We ran r2SCAN+rVV10 shifted to the HSE06 gap on LiInSnSe₄ (space group I4̄) and found that its computed onset–gap separation (E_onset − E_gap) is 0.07 eV, its absorption threshold for vertical transitions at α = 10 μm⁻¹ is 2.93 eV, its direct contribution to the absorption coefficient at 589 nm is 0.00 per μm and its ideal PCE at 0.5 μm absorber thickness (direct transitions only) is 14.9 %.
When Sb₃PoO₉ (space group Cmcm) is calculated with r2SCAN shifted to the HSE06 gap, the computed onset–gap separation (E_onset − E_gap) is 0.21 eV, the absorption threshold for vertical transitions at α = 10 μm⁻¹ is 2.11 eV, the direct contribution to the absorption coefficient at 589 nm is 9.0 per μm and the ideal PCE at 0.5 μm absorber thickness (direct transitions only) is 18.2 %.
When ScCrNbO6 (space group P-31c) is calculated with r2SCAN+U shifted to the HSE06 gap, the computed onset–gap separation (E_onset − E_gap) is 0.06 eV, the absorption threshold for vertical transitions at α = 10 μm⁻¹ is 2.53 eV, the direct contribution to the absorption coefficient at 589 nm is 0.00 per μm and the ideal PCE at 0.5 μm absorber thickness (direct transitions only) is 17.3 %.
When PbTbCuSe₃ (space group Pnma) is calculated with r2SCAN shifted to the HSE06 gap (remark: 4f levels left out), the computed onset–gap separation (E_onset − E_gap) is 0.09 eV, the absorption threshold for vertical transitions at α = 10 μm⁻¹ is 2.70 eV, the direct contribution to the absorption coefficient at 589 nm is 0.00 per μm and the ideal PCE at 0.5 μm absorber thickness (direct transitions only) is 17.4 %.
We ran r2SCAN shifted to the HSE06 gap on SrLa2SnN4 (space group Cmcm) and found that its computed onset–gap separation (E_onset − E_gap) is 0.64 eV, its absorption threshold for vertical transitions at α = 10 μm⁻¹ is 2.72 eV, its direct contribution to the absorption coefficient at 589 nm is 0.13 per μm and its ideal PCE at 0.5 μm absorber thickness (direct transitions only) is 12.5 %.
When C₁₂H₈N₂O₄S (space group C2/c) is calculated with r2SCAN+rVV10 shifted to the HSE06 gap, the computed onset–gap separation (E_onset − E_gap) is 0.00 eV, the absorption threshold for vertical transitions at α = 10 μm⁻¹ is 2.74 eV, the direct contribution to the absorption coefficient at 589 nm is 0.00 per μm and the ideal PCE at 0.5 μm absorber thickness (direct transitions only) is 9.5 %.
When LaIrSe₃ (space group Pnma) is calculated with r2SCAN shifted to the HSE06 gap, the computed onset–gap separation (E_onset − E_gap) is 0.45 eV, the absorption threshold for vertical transitions at α = 10 μm⁻¹ is 1.74 eV, the direct contribution to the absorption coefficient at 589 nm is 35 per μm and the ideal PCE at 0.5 μm absorber thickness (direct transitions only) is 23.2 %.
When RbNbS₆ (space group Cc) is calculated with r2SCAN+rVV10 shifted to the HSE06 gap, the computed onset–gap separation (E_onset − E_gap) is 0.07 eV, the absorption threshold for vertical transitions at α = 10 μm⁻¹ is 2.91 eV, the direct contribution to the absorption coefficient at 589 nm is 0.00 per μm and the ideal PCE at 0.5 μm absorber thickness (direct transitions only) is 8.1 %.
When In₂Te₂S (space group C2/m) is calculated with r2SCAN+rVV10 shifted to the HSE06 gap, the computed onset–gap separation (E_onset − E_gap) is 0.31 eV, the absorption threshold for vertical transitions at α = 10 μm⁻¹ is 2.83 eV, the direct contribution to the absorption coefficient at 589 nm is 0.50 per μm and the ideal PCE at 0.5 μm absorber thickness (direct transitions only) is 16.3 %.
We ran r2SCAN shifted to the HSE06 gap with spin–orbit coupling on Fr₂UO₂S₂ (space group C2/m) and found that its computed onset–gap separation (E_onset − E_gap) is 0.22 eV, its absorption threshold for vertical transitions at α = 10 μm⁻¹ is 2.78 eV, its direct contribution to the absorption coefficient at 589 nm is 0.00 per μm and its ideal PCE at 0.5 μm absorber thickness (direct transitions only) is 11.6 %.
When Tl₃Sr₂UTe₆ (space group C2/m) is calculated with r2SCAN+rVV10 shifted to the HSE06 gap, the computed onset–gap separation (E_onset − E_gap) is 0.21 eV, the absorption threshold for vertical transitions at α = 10 μm⁻¹ is 1.07 eV, the direct contribution to the absorption coefficient at 589 nm is 13 per μm and the ideal PCE at 0.5 μm absorber thickness (direct transitions only) is 20.9 %.
We ran r2SCAN shifted to the HSE06 gap on Sr₂Ti₂As₂OF₂ (space group I4/mmm) and found that its computed onset–gap separation (E_onset − E_gap) is 0.17 eV, its absorption threshold for vertical transitions at α = 10 μm⁻¹ is 0.75 eV, its direct contribution to the absorption coefficient at 589 nm is 21 per μm and its ideal PCE at 0.5 μm absorber thickness (direct transitions only) is 14.6 %.
When Sr4BiI5 (space group C2/m) is calculated with r2SCAN shifted to the HSE06 gap with spin–orbit coupling, the computed onset–gap separation (E_onset − E_gap) is 0.06 eV, the absorption threshold for vertical transitions at α = 10 μm⁻¹ is 2.87 eV, the direct contribution to the absorption coefficient at 589 nm is 1.8 per μm and the ideal PCE at 0.5 μm absorber thickness (direct transitions only) is 24.7 %.
When manganese tetrathiomolybdate (space group Cmm2) is calculated with r2SCAN+rVV10 shifted to the HSE06 gap, the computed onset–gap separation (E_onset − E_gap) is 0.81 eV, the absorption threshold for vertical transitions at α = 10 μm⁻¹ is 1.45 eV, the direct contribution to the absorption coefficient at 589 nm is 22 per μm and the ideal PCE at 0.5 μm absorber thickness (direct transitions only) is 1.4 %.
We ran r2SCAN+rVV10 shifted to the HSE06 gap on K3LiNp2Se6 (space group C2/m) and found that its computed onset–gap separation (E_onset − E_gap) is 0.05 eV, its absorption threshold for vertical transitions at α = 10 μm⁻¹ is 2.97 eV, its direct contribution to the absorption coefficient at 589 nm is 0.00 per μm and its ideal PCE at 0.5 μm absorber thickness (direct transitions only) is 15.2 %.
When Li2TcI6 (space group R-3) is calculated with r2SCAN+rVV10 shifted to the HSE06 gap, the computed onset–gap separation (E_onset − E_gap) is 0.11 eV, the absorption threshold for vertical transitions at α = 10 μm⁻¹ is 2.05 eV, the direct contribution to the absorption coefficient at 589 nm is 15 per μm and the ideal PCE at 0.5 μm absorber thickness (direct transitions only) is 24.1 %.
When Ga₂AtBr (space group C2/m) is calculated with r2SCAN+rVV10 shifted to the HSE06 gap, the computed onset–gap separation (E_onset − E_gap) is 0.28 eV, the absorption threshold for vertical transitions at α = 10 μm⁻¹ is 1.45 eV, the direct contribution to the absorption coefficient at 589 nm is 13 per μm and the ideal PCE at 0.5 μm absorber thickness (direct transitions only) is 23.2 %.
When NaCuHf2Se5 (space group Cmcm) is calculated with r2SCAN shifted to the HSE06 gap, the computed onset–gap separation (E_onset − E_gap) is 0.46 eV, the absorption threshold for vertical transitions at α = 10 μm⁻¹ is 2.48 eV, the direct contribution to the absorption coefficient at 589 nm is 5.1 per μm and the ideal PCE at 0.5 μm absorber thickness (direct transitions only) is 20.0 %.
When CsPd₂Te₃ (space group P3̄m1) is calculated with r2SCAN+rVV10 shifted to the HSE06 gap, the computed onset–gap separation (E_onset − E_gap) is 0.26 eV, the absorption threshold for vertical transitions at α = 10 μm⁻¹ is 1.05 eV, the direct contribution to the absorption coefficient at 589 nm is 40 per μm and the ideal PCE at 0.5 μm absorber thickness (direct transitions only) is 20.4 %.
We ran r2SCAN shifted to the HSE06 gap on FeV2S4 (space group P1) and found that its computed onset–gap separation (E_onset − E_gap) is 0.08 eV, its absorption threshold for vertical transitions at α = 10 μm⁻¹ is 1.33 eV, its direct contribution to the absorption coefficient at 589 nm is 37 per μm and its ideal PCE at 0.5 μm absorber thickness (direct transitions only) is 30.2 %.
We ran r2SCAN+U shifted to the HSE06 gap on CrSnRuO₆ (space group P4₂nm) and found that its computed onset–gap separation (E_onset − E_gap) is 0.16 eV, its absorption threshold for vertical transitions at α = 10 μm⁻¹ is 1.93 eV, its direct contribution to the absorption coefficient at 589 nm is 13 per μm and its ideal PCE at 0.5 μm absorber thickness (direct transitions only) is 27.4 %.
When Ba₃In₂As₄ (space group C2/c) is calculated with r2SCAN+rVV10 shifted to the HSE06 gap, the computed onset–gap separation (E_onset − E_gap) is 0.18 eV, the absorption threshold for vertical transitions at α = 10 μm⁻¹ is 2.13 eV, the direct contribution to the absorption coefficient at 589 nm is 7.9 per μm and the ideal PCE at 0.5 μm absorber thickness (direct transitions only) is 27.7 %.
We ran r2SCAN+U+rVV10 shifted to the HSE06 gap on KCuFeCl5 (space group C2/c) and found that its computed onset–gap separation (E_onset − E_gap) is 0.06 eV, its absorption threshold for vertical transitions at α = 10 μm⁻¹ is 1.02 eV, its direct contribution to the absorption coefficient at 589 nm is 1.6 per μm and its ideal PCE at 0.5 μm absorber thickness (direct transitions only) is 26.5 %.
We ran r2SCAN shifted to the HSE06 gap on Na₂Cu₂ThS₄ (space group C2/m) and found that its computed onset–gap separation (E_onset − E_gap) is 0.59 eV, its absorption threshold for vertical transitions at α = 10 μm⁻¹ is 3.37 eV, its direct contribution to the absorption coefficient at 589 nm is 0.19 per μm and its ideal PCE at 0.5 μm absorber thickness (direct transitions only) is 12.0 %.
When Cs₂SeS₄ (space group C2/m) is calculated with r2SCAN+rVV10 shifted to the HSE06 gap, the computed onset–gap separation (E_onset − E_gap) is 0.16 eV, the absorption threshold for vertical transitions at α = 10 μm⁻¹ is 2.55 eV, the direct contribution to the absorption coefficient at 589 nm is 0.00 per μm and the ideal PCE at 0.5 μm absorber thickness (direct transitions only) is 14.3 %.
We ran r2SCAN+U shifted to the HSE06 gap on caesium manganate (space group Cc) and found that its computed onset–gap separation (E_onset − E_gap) is 0.05 eV, its absorption threshold for vertical transitions at α = 10 μm⁻¹ is 2.22 eV, its direct contribution to the absorption coefficient at 589 nm is 0.00 per μm and its ideal PCE at 0.5 μm absorber thickness (direct transitions only) is 7.9 %.
When NpS₂I₂ (space group C2/m) is calculated with r2SCAN+rVV10 shifted to the HSE06 gap, the computed onset–gap separation (E_onset − E_gap) is 0.08 eV, the absorption threshold for vertical transitions at α = 10 μm⁻¹ is 2.38 eV, the direct contribution to the absorption coefficient at 589 nm is 0.78 per μm and the ideal PCE at 0.5 μm absorber thickness (direct transitions only) is 20.0 %.
We ran r2SCAN shifted to the HSE06 gap with spin–orbit coupling on C₄H₁₆I₄N₂O₂Pb (space group P2₁/c) and found that its computed onset–gap separation (E_onset − E_gap) is 0.00 eV, its absorption threshold for vertical transitions at α = 10 μm⁻¹ is 2.67 eV, its direct contribution to the absorption coefficient at 589 nm is 3.1 per μm and its ideal PCE at 0.5 μm absorber thickness (direct transitions only) is 27.3 %.
When NaPtAtO₆ (space group P312) is calculated with r2SCAN shifted to the HSE06 gap, the computed onset–gap separation (E_onset − E_gap) is 0.37 eV, the absorption threshold for vertical transitions at α = 10 μm⁻¹ is 2.25 eV, the direct contribution to the absorption coefficient at 589 nm is 0.00 per μm and the ideal PCE at 0.5 μm absorber thickness (direct transitions only) is 14.5 %.
We ran r2SCAN+rVV10 shifted to the HSE06 gap on K₂OsBr₄Cl₂ (space group C2/m) and found that its computed onset–gap separation (E_onset − E_gap) is 1.12 eV, its absorption threshold for vertical transitions at α = 10 μm⁻¹ is 2.68 eV, its direct contribution to the absorption coefficient at 589 nm is 0.31 per μm and its ideal PCE at 0.5 μm absorber thickness (direct transitions only) is 11.4 %.
We ran r2SCAN+rVV10 shifted to the HSE06 gap on Rb2Ba6Sb5HO (space group I4/mcm) and found that its computed onset–gap separation (E_onset − E_gap) is 0.17 eV, its absorption threshold for vertical transitions at α = 10 μm⁻¹ is 2.45 eV, its direct contribution to the absorption coefficient at 589 nm is 6.4 per μm and its ideal PCE at 0.5 μm absorber thickness (direct transitions only) is 24.8 %.
We ran r2SCAN shifted to the HSE06 gap on La₃CuO₆ (space group Cmc2₁) and found that its computed onset–gap separation (E_onset − E_gap) is 0.11 eV, its absorption threshold for vertical transitions at α = 10 μm⁻¹ is 2.73 eV, its direct contribution to the absorption coefficient at 589 nm is 0.00 per μm and its ideal PCE at 0.5 μm absorber thickness (direct transitions only) is 16.2 %.